| crystal | space group | theory | remark | highest-frequency Γ mode without LO–TO splitting [cm^-1] |
|---|---|---|---|---|
| orthorhombic Sc2 Te3 | Fddd | r²SCAN+rVV10 | without LO-TO splitting | 254 |
| monoclinic In1 Sn1 Te3 | C2/m | r²SCAN+rVV10 | without LO-TO splitting | 165 |
| rhombohedral Fe3 O8 Rh1 Zn2 | R-3m | r²SCAN+U | without LO-TO splitting | 655 |
| rhombohedral Au1 Cl1 O1 | R-3 | r²SCAN | without LO-TO splitting | 635 |
| MgHf3N4 | Pm-3m | r²SCAN | without LO-TO splitting | 542 |
| tetragonal C1 Cr2 Pr1 Si2 | P4/mmm | r²SCAN | without LO-TO splitting | 569 |
| monoclinic Li1 O12 P4 Tb1 | C2/c | r²SCAN | without LO-TO splitting | 1324 |
| orthorhombic Cu1 S2 Tm1 | Pnma | r²SCAN | without LO-TO splitting | 372 |